DFT results

formula	space group	case	theory	remark	result
orthorhombic CaGa$_{2}$O$_{4}$ (calcium gallate)	Pna2$_{1}$, #33	electron trapped by its own lattice distortion	r2SCAN	no self-trapped carrier was found	self-trapping energy E$_{ST}$ 0.00 eV
monoclinic SrGa$_{2}$O$_{4}$ (strontium gallate)	P2$_{1}$/c, #14	self-localized hole	r2SCAN	-	self-trapping energy E$_{ST}$ 1.20 eV; level position above the VBM 2.88 eV; lattice deformation energy 1.68 eV
rhombohedral MgGa$_{2}$Se$_{2}$S$_{2}$	R$\bar{3}$m, #166	self-localized hole	r2SCAN+rVV10	-	self-trapping energy E$_{ST}$ 0.06 eV; level position above the VBM 0.75 eV; lattice deformation energy 0.69 eV
tetragonal Ga$_{2}$TeSe$_{2}$	I4$_{1}$md, #109	electron trapped by its own lattice distortion	r2SCAN+rVV10	no self-trapped carrier was found	self-trapping energy E$_{ST}$ 0.00 eV
orthorhombic CuInZrSe$_{3}$	Cmcm, #63	self-localized hole	r2SCAN	no self-trapped carrier was found	self-trapping energy E$_{ST}$ 0.00 eV
half-Heusler HfNiSn	F-43m	self-trapped hole	r2SCAN	no self-trapped carrier was found	self-trapping energy E$_{ST}$ 0.00 eV
1:2 ordered perovskite barium magnesium niobate	-	electron trapped by its own lattice distortion	r2SCAN	-	self-trapping energy E$_{ST}$ 0.15 eV; energy level below the conduction band minimum 0.97 eV; lattice deformation energy 0.82 eV
Mg2Si2As3P	C2	self-trapped electron	r2SCAN	no self-trapped carrier was found	self-trapping energy E$_{ST}$ 0.00 eV
monoclinic Cu$_{2}$HgGeSe$_{2}$S$_{2}$	C2, #5	electron trapped by its own lattice distortion	r2SCAN	no self-trapped carrier was found	self-trapping energy E$_{ST}$ 0.00 eV
cubic YAlF$_{6}$	Fm$\bar{3}$m, #225	self-localized hole	r2SCAN	-	self-trapping energy E$_{ST}$ 1.68 eV; level position above the VBM 4.11 eV; lattice deformation energy 2.43 eV; hopping activation energy E$_{a}$ 0.35 eV
orthorhombic ordered Mg$_{0.75}$Hg$_{0.25}$O	Cmmm, #65	self-localized hole	r2SCAN	-	self-trapping energy E$_{ST}$ 0.34 eV; level position above the VBM 1.29 eV; lattice deformation energy 0.95 eV; hopping activation energy E$_{a}$ 0.21 eV
orthorhombic CaIn$_{2}$S$_{4}$ (calcium indium sulfide)	Cccm, #66	self-localized hole	r2SCAN	-	self-trapping energy E$_{ST}$ 0.03 eV; level position above the VBM 0.89 eV; lattice deformation energy 0.86 eV
rhombohedral In$_{2}$(CN$_{2}$)$_{3}$	R$\bar{3}$c, #167	self-localized hole	r2SCAN	-	self-trapping energy E$_{ST}$ 0.27 eV; level position above the VBM 1.03 eV; lattice deformation energy 0.76 eV; hopping activation energy E$_{a}$ 0.07 eV
rhombohedral C$_{19}$H$_{9}$F$_{6}$O$_{3}$P	R$\bar{3}$c, #167	self-localized hole	r2SCAN+rVV10	no self-trapped carrier was found	self-trapping energy E$_{ST}$ 0.00 eV
zinc-blende beryllium selenide	F$\bar{4}$3m, #216	self-localized hole	r2SCAN	no self-trapped carrier was found	self-trapping energy E$_{ST}$ 0.00 eV
Nb2O2(SO4)3	Pna21	self-trapped electron	r2SCAN	-	self-trapping energy E$_{ST}$ 0.91 eV; energy level below the conduction band minimum 1.92 eV; lattice deformation energy 1.01 eV
monoclinic RhSnS	P2$_{1}$/c, #14	electron trapped by its own lattice distortion	r2SCAN	no self-trapped carrier was found	self-trapping energy E$_{ST}$ 0.00 eV
monoclinic ordered AgGaTe$_{1.5}$Se$_{0.5}$	C2, #5	self-localized hole	r2SCAN+rVV10	no self-trapped carrier was found	self-trapping energy E$_{ST}$ 0.00 eV
TiSiO4	F-43m	self-trapped electron	r2SCAN	-	self-trapping energy E$_{ST}$ 0.82 eV; energy level below the conduction band minimum 1.84 eV; lattice deformation energy 1.02 eV; hopping activation energy E$_{a}$ 0.35 eV
double perovskite strontium yttrium tantalate	-	electron trapped by its own lattice distortion	r2SCAN	-	self-trapping energy E$_{ST}$ 0.22 eV; energy level below the conduction band minimum 1.08 eV; lattice deformation energy 0.86 eV
orthorhombic SrLuCuS$_{3}$	Cmcm, #63	self-localized hole	r2SCAN	no self-trapped carrier was found	self-trapping energy E$_{ST}$ 0.00 eV
monoclinic C$_{7}$H$_{10}$N$_{2}$	P2$_{1}$/c, #14	electron trapped by its own lattice distortion	r2SCAN+rVV10	-	self-trapping energy E$_{ST}$ 0.20 eV; energy level below the conduction band minimum 0.69 eV; lattice deformation energy 0.49 eV; hopping activation energy E$_{a}$ 0.08 eV
rock-salt magnesium sulfide	-	self-localized hole	r2SCAN	no self-trapped carrier was found	self-trapping energy E$_{ST}$ 0.00 eV